We ran r²SCAN on PBEsol geometries on Pt lattice sites left vacant at random in PtSi (space group Pnma) (concentration 6% on the platinum sublattice, 3.0 per 100 sites overall) (remark: the perfect host distorts too) and found that its g(EF), electronic density of states per atom at the Fermi level is 0.21 states/(eV atom). We ran LDA on PBEsol geometries on Si lattice sites left vacant at random in Cr₃Si (space group Pm3̄n) (concentration 25% on the silicon sublattice, 6.2 per 100 sites overall) and found that its g(EF), electronic density of states per atom at the Fermi level is 0.65 states/(eV atom). When W lattice sites left vacant at random in WSi₂ (space group I4/mmm) (concentration 10% on the tungsten sublattice, 3.2 per 100 sites overall) is calculated with r²SCAN on PBEsol geometries, the g(EF), electronic density of states per atom at the Fermi level is 0.090 states/(eV atom). When a free-standing (111) nanofilm (thickness 1.11 nm) of Ir (space group Fm3̄m) (5 atomic layers thick, top surface covered by an ordered nitrogen overlayer at 7.8 atoms nm⁻²) is calculated with PBEsol + non-self-consistent spin-orbit coupling on rescaled r²SCAN geometries, the DOS(EF) normalised by the number of atoms in the conductor is 1.08 states/(eV atom).